First-principles data

formula; space group; theory; reflectivity at 450 nm [%]; reflectivity at 550 nm [%]; reflectivity at 633 nm [%]; reflectivity at 650 nm [%]
ReHfNa2O6; I4/m; DFT-r2SCAN; 16; 9; 4; 4
Ag2PtIrLa4; P2/m; DFT-r2SCAN; 37; 51; 68; 69
AuPt5; C2/m; DFT-r2SCAN; 68; 74; 76; 77
Ir2Mg2Ge3; C2/m; DFT-r2SCAN; 42; 43; 47; 48
RhCu8Zn6; R-3; DFT-r2SCAN; 54; 66; 70; 70
IrRuCaSi2; I-4m2; DFT-r2SCAN; 37; 49; 49; 49
Y6SiS5; C2/m; DFT-r2SCAN; 21; 19; 22; 34
AgBiO5As; C2/c; DFT-r2SCAN; 12; 11; 14; 16
Ti3BBi; Cmcm; DFT-r2SCAN; 45; 50; 49; 49
SnGa4Mg5; P4/mmm; DFT-r2SCAN; 79; 69; 83; 83
Ga3HfY; Cmcm; DFT-r2SCAN; 44; 45; 48; 48
Cu3Ti-type SnCu3; -; DFT-r2SCAN; 61; 56; 48; 46
Ti3ScSr4O12; Im-3m; DFT-r2SCAN; 17; 14; 13; 12
TmAu3Al7; R-3c; DFT-r2SCAN; 59; 58; 58; 58
Al2Cu7Ca3; R-3m; DFT-r2SCAN; 58; 68; 68; 71
Pd4MgY; F-43m; DFT-r2SCAN; 53; 66; 59; 59
Zr2PtBe2; P4/mbm; DFT-r2SCAN; 47; 54; 55; 55
Pd3Zr2; I4/mmm; DFT-r2SCAN; 37; 35; 42; 43
Mn5Nb4Sc; P4/mmm; DFT-r2SCAN; 57; 57; 59; 59
IrNi2Si; P4/mmm; DFT-r2SCAN; 60; 64; 63; 63
Au5Pd6Sc; Immm; DFT-r2SCAN; 57; 57; 59; 58
PdIrBa2N; P4/mmm; r2SCAN+rVV10; 51; 46; 48; 47
Cd2BaLi2Ge2; R-3m; DFT-r2SCAN; 42; 42; 46; 47
BaCaCuGe3; Fmmm; DFT-r2SCAN; 41; 46; 45; 45